First-principles data

r2SCAN predicts that boron-site aluminum (AlB) in SrIr2B2 (Fddd) (substitution level 1/12) has a density of states within about 0.4 eV of the Fermi level of 0.183 states/eV per atom.
BEEF-vdW gives sulfur-site oxygen (OS) in TiS (P6_3/mmc) (substitution level 1/18) a density of states within about 0.4 eV of the Fermi level of 0.655 states/eV per atom.
LDA gives a neutral platinum vacancy (VPt) in BaRhPtIn2 (P4/nmm) (calculated in a cell of 30 atoms) a density of states within about 0.4 eV of the Fermi level of 0.522 states/eV per atom.
HSE06 predicts that neutral antisite copper on the indium sublattice (CuIn) (site 3 of 3) in Pd6CuIn5 (C2/m) (calculated in a cell of 24 atoms) has a density of states within about 0.4 eV of the Fermi level of 0.301 states/eV per atom.
WC predicts that neutral antisite gallium on the zinc sublattice (GaZn) in BaZn2GaP (I4mm) (calculated in a cell of 25 atoms) has a density of states within about 0.4 eV of the Fermi level of 0.222 states/eV per atom.
HISS gives gallium-site zinc (ZnGa) (site 3 of 3) in Y2PdCu3Ga4 (C222) (substitution level 1/12) a density of states within about 0.4 eV of the Fermi level of 0.385 states/eV per atom.
MS1 predicts that In7N3P3As (Cm) has a density of states within about 0.4 eV of the Fermi level of 0.036 states/eV per atom.
BLYP gives Ni2Cu4Al9 (P-3m1) a density of states within about 0.4 eV of the Fermi level of 0.226 states/eV per atom.